DFT results

Calculations on the (110) surface of Ra2LuMoO6 (space group Fm-3m) (11.8 Å film) with r²SCAN+D3(BJ) yield a work function of 2.82 eV.

Calculations on a (10-10)-oriented SrPd2In surface (space group No. 194) (7.9 Å film) with HSE06 yield a work function of 3.19 eV.

With r²SCAN, we obtain for a (110)-oriented Fe4PtNi surface (space group No. 47) (8.3 Å film) a work function of 4.78 eV.

Calculations on a (001)-oriented YRe4Si2 surface (space group No. 136) (6.2 Å film) with r²SCAN yield a work function of 4.68 eV.

Calculations on the (10-10) surface of PtB (space group P-3m1) (15.9 Å film) with LDA yield a work function of 5.74 eV.

Calculations on a (11-20)-oriented Sc2ZrN2 surface (space group No. 166) (6.4 Å film) with HSE06 yield a work function of 2.95 eV.

With HSEsol, we obtain for a (010)-oriented Pd2Ni3GeSi3 surface (space group No. 38) (10.7 Å film) a work function of 4.85 eV.

With rVV10, we obtain for a sheet of TiMnS4 (space group P2/m) (2 layers) a work function of 5.92 eV.

With LDA, we obtain for a (11-20)-oriented In3Cu2Co2Sb3 surface (space group No. 156) (6.2 Å film) a work function of 4.40 eV.

With HSE12, we obtain for a (10-10)-oriented Sc2HfB6 surface (space group No. 191) (14.1 Å film) a work function of 3.75 eV.

Calculations on a (110)-oriented Nb2MoNi surface (space group No. 123) (9.1 Å film) with r²SCAN yield a work function of 4.49 eV.

Calculations on a (11-20)-oriented MgZr2N surface (space group No. 160) (8.2 Å film) with HSE06 yield a work function of 3.12 eV.

With r²SCAN+D4, we obtain for the (10-10) surface of Ca2Mg3Ag (space group P63/mmc) (10.5 Å film) a work function of 3.09 eV.

Calculations on a slab cut parallel to the (110) plane of Rh8Pt (about 11 Å thick ({100} on the underlying cubic axes), with Ir for the outermost Rh) with PBEsol yield a work function of 5.73 eV.

Calculations on a (110)-oriented Au5In surface (space group No. 10) (11.4 Å film) with r²SCAN (remark: doubtful: the cells may differ in a second way, such as a distortion that only some of them made, so their differences needn't come from the stated change) yield a work function of 4.70 eV.

Calculations on a (110)-oriented BaHg2 surface (space group No. 74) (6.5 Å film) with BEEF-vdW yield a work function of 3.07 eV.

Calculations on the (11-20) surface of PdNi3 (space group R-3m) (3.9 Å film) with LDA+SOC yield a work function of 4.99 eV.

Calculations on a (100)-oriented Sc5NO5 surface (space group No. 12) (14.0 Å film) with LDA yield a work function of 2.67 eV.

Calculations on a (100)-oriented Ir4Rh4Ni surface (space group No. 139) (8.0 Å film) with LDA yield a work function of 4.58 eV.

With PBEsol, we obtain for a (100)-oriented GdAu2Si2 surface (space group No. 139) (8.5 Å film) a work function of 4.30 eV.

Calculations on a (110)-oriented CuAlGe surface (space group No. 216) (8.1 Å film) with LDA yield a work function of 4.67 eV.

Calculations on a (001)-oriented V11Co surface (space group No. 71) (12.3 Å film) with PBEsol yield a work function of 4.85 eV.

Calculations on the (100) surface of LaPtRhGe2 (space group P4/nmm) (8.5 Å film) with HSE06 yield a work function of 4.05 eV.

With r²SCAN, we obtain for a (10-11)-oriented Co2Al3 surface (space group No. 166) (9.4 Å film) a work function of 4.25 eV.

With HSE06, we obtain for the (010) surface of Ni3CuSn3 (space group Cm) (6.1 Å film) a work function of 4.42 eV.

Calculations on the (110) surface of MgGa2 (space group I4/mmm) (4.3 Å film) with PBEsol+D3(BJ) yield a work function of 4.14 eV.

With r²SCAN+SOC, we obtain for a (010)-oriented Co3Si surface (space group No. 63) (3.7 Å film) a work function of 4.51 eV.

With r²SCAN, we obtain for a slab cut parallel to the (11-20) plane of CaCu2Al (about 10 Å thick) a work function of 3.86 eV.

With r²SCAN+rVV10, we obtain for a (010)-oriented CaNi2In2 surface (space group No. 12) (9.9 Å film) a work function of 3.88 eV.

Calculations on the (10-11) surface of Pd2CuIn4 (space group R-3m) (7.3 Å film) with HSE06 yield a work function of 4.05 eV.

With r²SCAN, we obtain for a (11-20)-oriented Nb4NiInC2 surface (space group No. 187) (4.7 Å film) a work function of 3.92 eV.

With HSE06, we obtain for a slab cut parallel to the (001) plane of IrPt (about 8 Å thick, with Ni for the outermost Ir) a work function of 5.12 eV.